DFT results

ordered Zr$_{0.5}$Ti$_{0.5}$SnSe$_{4}$ in P3m1, neutral vacancy on the Sn sublattice (site 2 of 2), 48-atom supercell / rVV10 (remark: doubtful: the moment doesn't fit the electron count, so bands are partly filled on this k-mesh) / total spin magnetic moment of the cell: 1.598 Bohr magnetons / largest single-site spin moment (m$_{max}$): 0.195 Bohr magnetons
scheelite-type SrMoO$_{4}$ in I4$_{1}$/a, Ag incorporated on the Mo sublattice, substituted fraction x = 1/4 / HLE17 / total spin magnetic moment of the cell: 3 Bohr magnetons / largest single-site spin moment (m$_{max}$): 0.766 Bohr magnetons
Mn3N2 in P4/mmm, Ti substituting for Mn (5-fold site), 1 in 24 / HSE / total spin magnetic moment of the cell: 3.692 Bohr magnetons / largest single-site spin moment (m$_{max}$): 3.914 Bohr magnetons
NaSrBO$_{3}$ in P2$_{1}$/c, neutral vacancy on the Na sublattice, 48-atom supercell / GGA-PBEsol / total spin magnetic moment of the cell: 0.999 Bohr magnetons / largest single-site spin moment (m$_{max}$): 0.049 Bohr magnetons